amorphous WO3 with 4.1 OH per nm² (a model of tungsten's native oxide), reaction AcOH → OAc* + H* (by O-H scission; AcOH = acetic acid), 1.46 nm² cell by r²SCAN+rVV10 (remark: an unconfirmed saddle; one patch of a glass that a learned potential made) → lower limit on the imaginary-mode wavenumber at the TS 112 cm^-1
α-cristobalite SiO2(101) with 4.9 Si-H per nm², etch step (*O)3SiH + HCl(g) → (*O)2SiHCl + *OH (HCl breaking the Si-O back bond), 1.63 nm² cell by r²SCAN+rVV10 (remark: so low a frequency is only rough) → lower bound for the imaginary wavenumber at the transition state 73 cm^-1
β-Si3N4(0001) surface with 6.0 NH2 groups and 6.0 NH groups per nm², etch step (*N)2(*NH)Si(OCH3) + HF(g) + H2O(g) → (*N)2(*NH)SiF + CH3OH(g) + H2O(g) (HF replacing OCH3, with H2O as the proton's relay), 1.50 nm² cell by r²SCAN+rVV10 (remark: so low a frequency is only rough) → lower bound for the imaginary wavenumber at the transition state 127 cm^-1
AlN(0001) with 0.75 ML NH2 + 0.25 ML NH3 on the surface Al atoms, reaction N-H* + HfCp2Cl2 → N-Hf(C5H5)2Cl* + HCl (HfCp2Cl2 = dichlorobis(cyclopentadienyl)hafnium), 1.00 nm² cell by r²SCAN+rVV10 (remark: the polar slab has an unscreened field) → lower limit on the imaginary-mode wavenumber at the TS 1094 cm^-1, ZPE(TS) − ZPE(separated reactants) -0.14 eV
(2×1) Ge(100) with one hydrogen atom chemisorbed on each atom of the surface dimers, etch step (*Ge)2(*GeH)GeF + HF(g) + NH3(g) → (*Ge)(*GeH)GeF2 + *GeH + NH3(g) (HF breaking the Ge-Ge back bond, with NH3 as the proton's relay), 1.28 nm² cell by r²SCAN+rVV10 (remark: the saddle covers only a later part of the step) → lower bound for the imaginary wavenumber at the transition state 744 cm^-1
silicon (100) surface, 2×1 dimer reconstruction, with one chlorine atom on each dimer atom, reaction SiHCl3 → SiHCl2* + Cl* (opening one of the surface's Si-Si bonds), 1.18 nm² cell by r²SCAN+rVV10 (remark: an unconfirmed saddle) → lower limit on the imaginary-mode wavenumber at the TS 235 cm^-1
clean TiN(100), reaction Mo(MeCp)(CO)2(NO) → Mo(MeCp)(CO)(NO)* + CO* (Mo(MeCp)(CO)2(NO) = dicarbonyl(methylcyclopentadienyl)(nitrosyl)molybdenum), 1.16 nm² cell by r²SCAN+rVV10 → lower limit on the imaginary-mode wavenumber at the TS 104 cm^-1
Si(001)-2x1:H containing one P atom in the subsurface position right below the reaction site, reaction Si2H6(g) + H* → SiH3* + SiH4(g) (exchange with a surface group; the molecule's Si atom gives one of its own H atoms to the leaving group, and takes the surface's) at a surface Si atom, 2.36 nm² cell by r²SCAN+rVV10 → lower bound on ν‡ (imaginary mode, absolute value) 56 cm^-1
Si0.5Ge0.5(100)-(2×1), with one H on each dimer atom, etch step (*Ge)2(*SiH)GeH + HF(g) + H2O(g) → (*Ge)2(*SiH)GeF + H2(g) + H2O(g) (HF replacing H, with H2O as the proton's relay), 1.22 nm² cell by r²SCAN+rVV10 (remark: one random arrangement of the alloy) → lower bound on the imaginary-mode wavenumber of the transition state 576 cm^-1
a-HfO2 (6.7 OH/nm²), reaction O-H* + BuCCH → O-(BuCCH·H)* (BuCCH = 1-hexyne), 1.19 nm² cell by r²SCAN+rVV10 (remark: one patch of a glass that a learned potential made) → lower limit on the imaginary-mode wavenumber at the TS 309 cm^-1